Simulation summary

When Cs2BeTi3O8 (space group P-4m2) (temperature: 1200) is calculated with PET-MAD, the mean α$_L$ (300–1200 K) from uMLIP molecular dynamics is 5.7 ppm/°C and the max-to-min spread Δα of the unit-cell axial expansivities between 300 and 1200 K in MD simulations using a universal potential is 9.4 ppm/°C.
We ran r2SCAN+rVV10 on GdSeCl (space group Pmmn) and found that its calculated minimum direct band gap is 2.75 eV.